According to r2SCAN meta-GGA, ZrAuIn [F-43m] has a formation energy per atom of -0.62 eV/atom.
At the r2SCAN meta-GGA level, RhBi4 [C2/m] shows an a of 9.442 Å, a b of 9.442 Å and a c-axis length of 6.157 Å.
At the AM05 level, the (110) surface plane of Ge4C [C2/m] (film thickness 14.4 Å) shows an IP of 4.27 eV.
At the r2SCAN meta-GGA level, the (010) surface of Al4PAsSb2 [Cm] (6.2 Å film) shows an IP of 5.43 eV.